FeNi4Pt4 (I4/mmm) was studied in PBEsol, where its density equals 15.59 g/cm3, its nearest-neighbor distance averaged over all atoms equals 2.514 Å, its lattice parameter a equals 7.825 Å, its cell length c equals 3.725 Å, its mean bond length at the Fe site for 12-fold coordination equals 2.555 Å and its mean bond length at the Ni site for 12-fold coordination equals 2.601 Å. monoclinic ordered SnSe0.75S0.25Te (Cm) was studied in r²SCAN+rVV10, where its density equals 5.947 g/cm3, its nearest-neighbor distance averaged over all atoms equals 2.761 Å, its lattice parameter a equals 12.48 Å, its b lattice parameter equals 8.159 Å, its cell length c equals 8.321 Å and its β (conventional cell) equals 124.2 deg. K4AgAuBr10 (P4mm) was studied in HSE06, where its density equals 3.813 g/cm3, its nearest-neighbor distance averaged over all atoms equals 2.826 Å, its lattice parameter a equals 7.868 Å, its cell length c equals 8.865 Å, its mean bond length at the Ag site for 4-fold coordination equals 2.513 Å and its mean bond length at the Au site for 4-fold coordination equals 2.464 Å. Within r²SCAN, hexagonal Ti6Al3C2N (P6322) is found to have a density of 4.131 g/cm3, a nearest-neighbor distance averaged over all atoms of 2.280 Å, a lattice parameter a of 5.265 Å, a cell length c of 13.61 Å, a mean bond length at the N site for 6-fold coordination of 2.086 Å and a mean bond length at the C site for 6-fold coordination of 2.102 Å.